First-principles data

Task: estimate the PET-OMat-S (machine-learned potential) result for Ti2CuGe (No. 123).
Answer: ΔE_f -0.4 eV atom⁻¹

Task: estimate the MACE-MPA-0+D3(BJ) (machine-learned potential) result for Ca2LaNbO6 (No. 148).
Answer: ΔE_f -3.2 eV atom⁻¹

Task: estimate the r²SCAN result for Mg2Cd3S2Te3 (No. 44).
Answer: ΔE_f -0.9 eV atom⁻¹

Q: What does rSCAN give for La2AgPt5Al4 (No. 65) (remark: doubtful: it includes the strain energy of another functional's geometry)?
A: The ΔE_f is -1.0 eV atom⁻¹.

Task: estimate the r²SCAN result for RuCu2Al3 (No. 123).
Answer: ΔE_f -0.5 eV atom⁻¹

Q: What does HSE06 give for MgHg3S4 (No. 12)?
A: The ΔE_f is -0.4 eV atom⁻¹.

Task: estimate the PBEsol result for Hf2CrN3 (Immm).
Answer: ΔE_f -1.4 eV atom⁻¹

Task: estimate the r²SCAN result for TiSnSeTe3 (No. 156) (remark: doubtful: it includes the strain energy of another functional's geometry).
Answer: ΔE_f -0.4 eV atom⁻¹

Task: estimate the vdW-DF2 result for Mn6Se4TeS (No. 8) (remark: doubtful: it includes the strain energy of another functional's geometry).
Answer: ΔE_f -0.4 eV atom⁻¹

Q: What does TPSS give for MgAlPSe (No. 160) (remark: doubtful: it includes the strain energy of another functional's geometry)?
A: The ΔE_f is -0.9 eV atom⁻¹.

Task: estimate the BLYP result for In4GaAl3Sb8 (No. 115).
Answer: ΔE_f -0.3 eV atom⁻¹

Q: What does r2SCAN+SOC give for LaAu2ZnGe (No. 119)?
A: The ΔE_f is -0.6 eV atom⁻¹.

Q: What does r²SCAN give for AcCuTeO6 (No. 149)?
A: The ΔE_f is -1.8 eV atom⁻¹.

Task: estimate the optPBE-vdW result for CaTiIr2Ge (I-4m2).
Answer: ΔE_f -0.7 eV atom⁻¹

Task: estimate the LDA result for ScCu3In2O6 (No. 164) (remark: doubtful: it includes the strain energy of another functional's geometry).
Answer: ΔE_f -1.7 eV atom⁻¹

Q: What does HSE06 give for TaAgGa2 (No. 123)?
A: The ΔE_f is -0.1 eV atom⁻¹.

Q: What does PBEsol give for TiIn (No. 51)?
A: The ΔE_f is -0.2 eV atom⁻¹.

Task: estimate the PBEsol result for Ca2RhZn3 (No. 166).
Answer: ΔE_f -0.4 eV atom⁻¹

Task: estimate the PBEsol result for Sr2BaBN3 (No. 123).
Answer: ΔE_f -0.9 eV atom⁻¹

Task: estimate the LDA result for Al4PAs2Sb (No. 160) (remark: doubtful: it includes the strain energy of another functional's geometry).
Answer: ΔE_f -0.4 eV atom⁻¹

Task: estimate the SevenNet-0 (machine-learned potential) result for SrNbO3 (P4/mbm).
Answer: ΔE_f -2.8 eV atom⁻¹

Q: What does LDA give for MgZn4HgO6 (C2)?
A: The ΔE_f is -1.5 eV atom⁻¹.

Task: estimate the r2SCAN+D3(BJ) result for Hf2ZrTaSe2Te6 (No. 1).
Answer: ΔE_f -1.0 eV atom⁻¹

Q: What does optB88-vdW give for KCaI2Br (No. 63) (remark: doubtful: it includes the strain energy of another functional's geometry)?
A: The ΔE_f is -2.1 eV atom⁻¹.

Q: What does PBEsol give for Pt2SiGe3 (Pn-3m)?
A: The ΔE_f is -0.4 eV atom⁻¹.

Q: What does PBEsol give for NaCd2GaSe4 (No. 121)?
A: The ΔE_f is -0.7 eV atom⁻¹.

Q: What does LDA give for Ga3In2As4Sb (No. 8) (remark: doubtful: it includes the strain energy of another functional's geometry)?
A: The ΔE_f is -0.2 eV atom⁻¹.

Task: estimate the PBEsol result for TaNiCuAl (No. 216).
Answer: ΔE_f -0.3 eV atom⁻¹

Q: What does r2SCAN+SOC give for Hf2ScCu3Al6 (C2/m)?
A: The ΔE_f is -0.4 eV atom⁻¹.

Q: What does LDA give for CsKRb2Br4F4 (No. 38)?
A: The ΔE_f is -2.1 eV atom⁻¹.

Task: estimate the LDA result for HfSi7 (No. 225).
Answer: ΔE_f 0.1 eV atom⁻¹

Q: What does PET-OMAD-S (machine-learned potential) give for ScAuZn2 (No. 225)?
A: The ΔE_f is -0.5 eV atom⁻¹.